Computed values

* anatase TiO2 co-doped with 2 Y and 1 W on Ti sites per 8 formula units, lowest-energy configuration found, relaxed to zero stress, space group P1, parent anatase axes with a ≤ b, single domain at 0 K and constant strain: PBEsol (remark: the same calculation in r2SCAN+rVV10 missed its lab check; the anatase cell is partly reconstructed; functionals disagree over twofold along one direction; the cell is polar, so this may be a frozen ferroelectric's response) lowest principal static permittivity 16.7, middle principal static permittivity 33.5, highest principal static permittivity 41.0
* anatase TiO2 supercell of 8 formula units with 2 Al substituting for Ti and 2 F for O, lowest-energy configuration found, relaxed to zero stress, space group P2221, parent anatase axes with a ≤ b, single domain at 0 K and constant strain: PBEsol (remark: the same calculation in r2SCAN+rVV10 missed its lab check) lowest principal static permittivity 15.0, middle principal static permittivity 39.4, highest principal static permittivity 41.3
* rutile-type TiO2 with 1 Si substituted for Ti per 8 formula units, (110) film clamped to the lattice of SnO2, space group P1, the ideal rutile cell's axes a ≤ b, single domain at 0 K and fixed strain: PBEsol (remark: the same calculation in r2SCAN+rVV10 missed its lab check; for one orientation of the dopants; the cell is polar, so this may be a frozen ferroelectric's response; undoped rutile TiO2 comes out much too soft) lowest principal static permittivity 31.2, middle principal static permittivity 44.6, highest principal static permittivity 49.7
* Y-substituted anatase TiO2 with 2 Y on the Ti sublattice and 1 vacancy on the O sublattice per 8 f.u., lowest-energy configuration found, relaxed to zero stress, space group P1, parent anatase axes with a ≤ b, single domain at 0 K and constant strain: r2SCAN+rVV10 with PBEsol's Born charges and ε∞ (remark: this method missed its lab check; the anatase cell is probably only metastable; the anatase cell is partly reconstructed) lowest principal static permittivity 15.2, middle principal static permittivity 22.1, highest principal static permittivity 25.3
* rutile TiO2 with 1 Pb for Ti and 2 interstitial H in 8 formula units, lowest arrangement found, stress-free, space group Cm, the ideal rutile cell's axes a ≤ b, single domain at 0 K and fixed strain: r2SCAN+rVV10 with PBEsol's Born charges and ε∞ (remark: this method missed its lab check; undoped rutile TiO2 comes out much too soft) lowest principal static permittivity 17.4, middle principal static permittivity 38.5, highest principal static permittivity 61.6
* anatase TiO2 co-doped with 1 Ca and 2 Ta on Ti sites per 16 formula units, lowest-energy configuration found, relaxed to zero stress, space group P1, parent anatase axes with a ≤ b, single domain at 0 K and constant strain: PBEsol (remark: the same calculation in r2SCAN+rVV10 missed its lab check; the cell is polar, so this may be a frozen ferroelectric's response) lowest principal static permittivity 26.0, middle principal static permittivity 57.7, highest principal static permittivity 65.8
* a (001) superlattice of perovskite SrTiO3 and CaHfO3, 1 and 1 cation planes in turn, stress-free, space group Pc, pseudocubic axes a ≤ b, single domain at 0 K and fixed strain: PBEsol (remark: the same calculation in r2SCAN+rVV10 missed its lab check; the cell is polar, so this may be a frozen ferroelectric's response; omits the quantum motion that keeps real SrTiO3 non-polar) lowest principal static permittivity 31.6, middle principal static permittivity 48.8, highest principal static permittivity 73.5
* La/P co-substituted rutile TiO2 (1 La and 1 P per 8 f.u., each replacing one Ti), lowest-energy configuration found, relaxed to zero stress, space group P1, ideal rutile axes with a ≤ b, single domain at 0 K and constant strain: r2SCAN+rVV10 with PBEsol's Born charges and ε∞ (remark: this method missed its lab check; the rutile cell is partly reconstructed; undoped rutile TiO2 comes out much too soft) lowest principal static permittivity 13.9, middle principal static permittivity 27.2, highest principal static permittivity 32.5
* perovskite CaTiO3 with 1 Nb for Ti and 1 N for O in 8 formula units, lowest arrangement found, stress-free, space group P1, pseudocubic axes a ≤ b ≤ c, single domain at 0 K and fixed strain: r2SCAN+rVV10 with PBEsol's Born charges and ε∞ (remark: this method missed its lab check; functionals disagree on how polar it is; the cell is polar, so this may be a frozen ferroelectric's response; r2SCAN+rVV10 overestimates undoped CaTiO3's permittivity) lowest principal static permittivity 106, middle principal static permittivity 150, highest principal static permittivity 200
* rutile (110) TiO2/GeO2 SL, 2 and 2 cation planes in turn, stress-free, space group Pmma, the ideal rutile cell's axes a ≤ b, single domain at 0 K and fixed strain: LDA (remark: the same calculation in r2SCAN+rVV10 missed its lab check; the soft mode is very sensitive to the pseudopotentials; undoped rutile TiO2 comes out much too soft) lowest principal static permittivity 26.5, middle principal static permittivity 46.4, highest principal static permittivity 137
* rutile-type TiO2, monodomain C2/m phase under (110) epitaxial strain of -3%, referred to ideal rutile axes a ≤ b, fixed-strain response at 0 K: LDA (remark: the same calculation in r2SCAN+rVV10 missed its lab check; functionals give different space groups; undoped rutile TiO2 comes out much too soft) lowest principal static permittivity 43.2, middle principal static permittivity 78.3, highest principal static permittivity 104
* TiO2 in the rutile structure with N on 1 of the O sites and H on 1 of the interstitial sites in 16 formula units, most stable configuration found, fully relaxed cell, monoclinic Cm, parent rutile axes with a ≤ b, monodomain, constant strain, T = 0 K: r2SCAN+rVV10 with PBEsol's Born charges and ε∞ (remark: this method missed its lab check; the rutile cell can't hold a distortion that may lower it; the cell is polar, so this may be a frozen ferroelectric's response; undoped rutile TiO2 comes out much too soft) lowest principal static permittivity 140, middle principal static permittivity 216, highest principal static permittivity 307
* rutile TiO2 with 7 Ge for Ti in 8 formula units, one quasi-random cell, stress-free, space group Immm, the ideal rutile cell's axes a ≤ b, single domain at 0 K and fixed strain: r2SCAN+rVV10 with PBEsol's Born charges and ε∞ (remark: this method missed its lab check; undoped rutile TiO2 comes out much too soft) lowest principal static permittivity 13.7, middle principal static permittivity 17.5, highest principal static permittivity 19.3
* anatase-phase TiO2 with 4 In substituted for Ti and 2 O atoms removed in a cell of 8 formula units, stress-free C2/m cell, most stable atomic arrangement found, axes from the ideal anatase lattice (a ≤ b), evaluated for a single domain at 0 K with strain clamped: PBEsol (remark: the same calculation in r2SCAN+rVV10 missed its lab check; the anatase cell is partly reconstructed) lowest principal static permittivity 11.4, middle principal static permittivity 11.8, highest principal static permittivity 18.9
* perovskite SrTiO3 with 6 Ba for Sr in 8 formula units, one quasi-random cell, stress-free, space group Cm, pseudocubic axes a ≤ b ≤ c, single domain at 0 K and fixed strain: PBEsol (remark: the same calculation in r2SCAN+rVV10 missed its lab check; functionals disagree over twofold along one direction; the cell is polar, so this may be a frozen ferroelectric's response; omits the quantum motion that keeps real SrTiO3 non-polar) lowest principal static permittivity 45.6, middle principal static permittivity 88.5, highest principal static permittivity 98.7
* anatase TiO2 with 2 La for Ti and 1 O vacancy in 8 formula units, lowest arrangement found, stress-free, space group P1, the ideal anatase cell's axes a ≤ b, single domain at 0 K and fixed strain: r2SCAN+rVV10 with PBEsol's Born charges and ε∞ (remark: this method missed its lab check; the anatase cell is probably only metastable; the anatase cell is partly reconstructed) lowest principal static permittivity 14.4, middle principal static permittivity 16.7, highest principal static permittivity 26.0
* (110) rs-MgO/rs-BeO SL, 2 and 1 cation planes in turn, stress-free, space group P21/m, pseudocubic axes a ≤ b, single domain at 0 K and fixed strain: r2SCAN+rVV10 with PBEsol's Born charges and ε∞ (remark: not checked against measurements; r2SCAN+rVV10 misses the rise in permittivity seen in real (Be,Mg)O films) lowest principal static permittivity 7.48, middle principal static permittivity 8.21, highest principal static permittivity 10.9
* perovskite BaZrO3, (111) film at -2% biaxial strain, space group P-1, pseudocubic axes a ≤ b ≤ c, single domain at 0 K and fixed strain: LDA (remark: not checked against measurements) lowest principal static permittivity 36.8, middle principal static permittivity 42.1, highest principal static permittivity 43.0
* perovskite-type GdScO3, stress-free Pnma structure, pseudocubic axes a ≤ b ≤ c, single domain, 0 K, constant strain: LDA lowest principal static permittivity 21.1, middle principal static permittivity 24.8, highest principal static permittivity 25.9
* indium-doped TiO2 anatase with interstitial lithium (1 In in place of Ti and 1 Li_int in 8 formula units), most stable configuration found, fully relaxed cell, monoclinic Cm, parent anatase axes with a ≤ b, monodomain, constant strain, T = 0 K: r2SCAN+rVV10 with PBEsol's Born charges and ε∞ (remark: this method missed its lab check; functionals disagree over twofold along one direction; the cell is polar, so this may be a frozen ferroelectric's response) lowest principal static permittivity 24.0, middle principal static permittivity 57.4, highest principal static permittivity 124
* B1 MgO with 4 substitutional Be on the Mg sublattice per 16-formula-unit supercell, one quasi-random cell, (111) film at -2% biaxial strain, space group P1, pseudocubic axes a ≤ b ≤ c, single domain at 0 K and fixed strain: PBEsol (remark: the same calculation in r2SCAN+rVV10 missed its lab check; for one orientation of the dopants; r2SCAN+rVV10 misses the rise in permittivity seen in real (Be,Mg)O films) lowest principal static permittivity 8.90, middle principal static permittivity 10.6, highest principal static permittivity 11.0
* perovskite-type SrSnO3, coherent (001) layer, biaxial misfit strain u_m = 0%, single Pnma domain, pseudo-cubic axes ordered a ≤ b, strain-clamped response at 0 K: PBEsol (remark: not checked against measurements) lowest principal static permittivity 15.8, middle principal static permittivity 17.5, highest principal static permittivity 18.2
* rutile (100) TiO2/SiO2 SL, layers alternately 7 and 1 cation planes thick, stress-free, space group P2/m, axes in the ideal rutile setting, mechanically clamped single-domain response at 0 K: PBEsol (remark: the same calculation in r2SCAN+rVV10 missed its lab check; undoped rutile TiO2 comes out much too soft) lowest principal static permittivity 70.6, middle principal static permittivity 115, highest principal static permittivity 336
* 4-formula-unit perovskite SrTiO3 cell containing 1 Ga in place of Ti and 1 H on interstitial sites, lowest-energy configuration found, zero stress, space group Pm, pseudocubic axes a ≤ b ≤ c, single-domain response at 0 K and constant strain: PBEsol (remark: the same calculation in r2SCAN+rVV10 missed its lab check; a very soft mode makes the permittivity uncertain along one axis; functionals disagree over twofold along one direction; the cell is polar, so this may be a frozen ferroelectric's response; omits the quantum motion that keeps real SrTiO3 non-polar) lowest principal static permittivity 61.5, middle principal static permittivity 77.0, highest principal static permittivity 325
* perovskite-type LaAlO3, (110) film at -2% biaxial strain, space group Imma, pseudocubic axes a ≤ b, single domain at 0 K and fixed strain: r2SCAN+rVV10 with PBEsol's Born charges and ε∞ (remark: not checked against measurements) lowest principal static permittivity 21.6, middle principal static permittivity 22.8, highest principal static permittivity 24.5
* TiO2 in the rutile structure with La on 1 of the Ti sites and H on 1 of the interstitial sites in 8 formula units, lowest-energy configuration found, relaxed to zero stress, space group P1, ideal rutile axes with a ≤ b, single domain at 0 K and constant strain: LDA (remark: the same calculation in r2SCAN+rVV10 missed its lab check; the rutile cell is partly reconstructed; undoped rutile TiO2 comes out much too soft) lowest principal static permittivity 15.6, middle principal static permittivity 44.5, highest principal static permittivity 47.7
* rutile TiO2 with 1 Zn for Ti and 2 interstitial H in 8 formula units, lowest arrangement found, stress-free, space group Cm, the ideal rutile cell's axes a ≤ b, single domain at 0 K and fixed strain: r2SCAN+rVV10 with PBEsol's Born charges and ε∞ (remark: this method missed its lab check; undoped rutile TiO2 comes out much too soft) lowest principal static permittivity 42.1, middle principal static permittivity 45.5, highest principal static permittivity 87.9
* perovskite-type SrTiO3, (110) film at +3% biaxial strain, space group Cc, pseudocubic axes a ≤ b, single domain at 0 K and fixed strain: LDA (remark: the same calculation in r2SCAN+rVV10 missed its lab check; the cell is polar, so this may be a frozen ferroelectric's response; omits the quantum motion that keeps real SrTiO3 non-polar) lowest principal static permittivity 66.2, middle principal static permittivity 106, highest principal static permittivity 169
* TiO2:Al,F (rutile, 1 Al_Ti + 1 F_O in 16 f.u.), most stable configuration found, fully relaxed cell, monoclinic Cm, parent rutile axes with a ≤ b, monodomain, constant strain, T = 0 K: r2SCAN+rVV10 with PBEsol's Born charges and ε∞ (remark: this method missed its lab check; the cell is polar, so this may be a frozen ferroelectric's response; undoped rutile TiO2 comes out much too soft) lowest principal static permittivity 139, middle principal static permittivity 153, highest principal static permittivity 325
* rutile (101) TiO2/ZrO2 SL, layers alternately 2 and 1 cation planes thick, stress-free, space group P21/c, axes in the ideal rutile setting, mechanically clamped single-domain response at 0 K: r2SCAN+rVV10 with PBEsol's Born charges and ε∞ (remark: this method missed its lab check; the rutile cell can't hold a distortion that may lower it; undoped rutile TiO2 comes out much too soft) lowest principal static permittivity 73.5, middle principal static permittivity 107, highest principal static permittivity 148
* perovskite CaTiO3 with 2 interstitial H and 1 Ca vacancy in 8 formula units, lowest arrangement found, stress-free, space group P1, pseudocubic axes a ≤ b ≤ c, single domain at 0 K and fixed strain: LDA (remark: the same calculation in r2SCAN+rVV10 missed its lab check; the cell is polar, so this may be a frozen ferroelectric's response; r2SCAN+rVV10 overestimates undoped CaTiO3's permittivity) lowest principal static permittivity 44.8, middle principal static permittivity 77.8, highest principal static permittivity 140
* perovskite-type BaTiO3, (110) film at +2% biaxial strain, space group Cm, pseudocubic axes a ≤ b, single domain at 0 K and fixed strain: r2SCAN+rVV10 with PBEsol's Born charges and ε∞ (remark: this method missed its lab check; the cell is polar, so this may be a frozen ferroelectric's response) lowest principal static permittivity 20.9, middle principal static permittivity 41.4, highest principal static permittivity 41.7